Calculated properties

Task: estimate the r2SCAN result for MgAl2SnN4 in Pc.
Answer: V/N 12 Å³ per atom